| compound | space group | case | functional | remark | result |
|---|---|---|---|---|---|
| α-quartz SiO2 | - | Hf_Si–V_O complex, charge -1, spin 1/2, about C1 symmetry, nucleus: Hf with 3 O at 1.96 to 1.97 Å and 1 Si at 2.62 Å, part of the defect and with the most spin | PBEsol on HSE06 geometries | hardly checked against measurements for such a metal; a lower, rearranged state exists; the orbital term is left out, and may be large; the isotropic part lacks core polarization | isotropic ¹⁷⁷Hf hyperfine coupling a 40.9 MHz; axial ¹⁷⁷Hf hyperfine coupling b (A∥ = a + 2b) 18.7 MHz |
| Co at the (10-11)[1-210] symmetric tilt grain boundary in hcp Ru | - | substituting for Ru, 2.53 solute atoms per nm² | PBEsol + Landauer transport | the same calculation in r2SCAN missed its lab check on pure metals' clean boundaries; what a magnetic solute adds depends strongly on the functional; the functionals differ on the solute's moment; may not be converged; its magnetic state is unsure | specific resistance added to the clean boundary's 0.035 fΩ m²; specific resistance 0.319 fΩ m²; mean electron reflection probability 34.0 %; Landauer conductance per area 1.067 ×10¹⁵ S/m² |
| S substituting for Cu at the metastable Σ5 (310)[001] symmetric tilt grain boundary in θ-CuAl2 | - | one impurity atom per 0.91 nm² | RPBE | not checked against measurements; the solute relaxes over 1 Å off that site | segregation energy from a substitutional site in bulk CuAl2 (negative if bound) (most stable site) -1.18 eV |
| amorphous InGaZnO_x (In/Ga/Zn molar ratio 2/1/2) | - | mean spectrum of 8 random O atoms, defect-free, melt-quenched sample 1, broadened by 1 eV, energy scale aligned to the experimental peak of ZnO | r2SCAN with a full core hole | not checked against measurements; a learned potential made the glass | peak cross-section of the O K-edge absorption (1st of 2 peaks) 0.94 Mb; peak cross-section of the O K-edge absorption (2nd of 2 peaks) 0.78 Mb |
| gaseous AlF(NMe2)2 | - | - | HSE06-D3(BJ)//r2SCAN+rVV10 | only r2SCAN+rVV10 has a lab check's verdict | dimerisation energy (per dimer, negative if bound) -2.65 eV |
| uncovered (111) face of CoSi2 with a terminal silicon–cobalt–silicon trilayer | - | surface Si atom (bonded to 3 Co and 3 Si, and to In of the adsorbate; level with the adsorbate-free surface's top heavy atom) beside intact adsorbed InCl3, adsorbed at a surface density of 0.91 × 10¹⁴ per cm² | r2SCAN on r2SCAN+rVV10 geometries | at best metastable, as a reacted form is lower | Bader charge of Si (ground state) 0.43 e; Bader charge of Si (with the core hole, counting its charge) -0.47 e |
| CHCCHCC adsorbed on Mo(110) | - | - | r2SCAN+rVV10//rev-vdW-DF2 | the same calculation in rev-vdW-DF2 missed its lab check | formation energy (against CH4(g) and H2(g)) 4.64 eV |
| AlN:Zn,Zr (12.5 and 12.5 cat%, respectively), layered hexagonal structure with the layers fixed flat | - | stress-free, Al36Zn6Zr6N48 SQS supercell, one configuration | PBEsol | not checked against measurements | lattice constant a 3.373 Å; lattice constant c 4.306 Å |
| the gas-phase reaction BBr3(PH3) → BBr3 + PH3 | - | - | PBE0-D3(BJ) | this method missed its lab check | bond dissociation enthalpy at 298 K 58.2 kJ/mol; reaction entropy at 298 K and 1 bar 150 J/(mol K) |
| Cu | No. 225 | (111) cleavage with H occupying interstitial sites on the fracture plane, 18.09 H nm⁻² = 1 H per 2D primitive cell, cell charge q = 0, layer spacing d = 2.06 Å at the cut, H-bearing surface relaxed after cleavage | r2SCAN | - | work function (of the face with H) 4.87 eV |
| gas-phase dissociation GeEt2Cl2⁺ → GeEtCl2⁺ + C2H5 | - | - | ωB97M-V//ωB97X-D3(BJ) | not checked against measurements | dissociation energy at 0 K 1.29 eV |
| gas-phase dissociative electron attachment e⁻ + AlH(NEtMe) → AlH⁻ + NEtMe | - | - | ωB97M-V//ωB97X-D3(BJ) | not checked against measurements | thermochemical threshold energy at 0 K 2.21 eV |